DFT results

Formula, Case, Functional, "d_min(Cl_ads···Si_surf), nonbonded [Å]", Largest-magnitude change in Cl-Cl bond length on adsorption (signed) [Å]
Cl₂ adsorbed on α-cristobalite SiO₂(101) with 4.9 F per nm², "molecular adsorbate, areal density 0.61 nm⁻²", r2SCAN+rVV10, 3.66, 0.002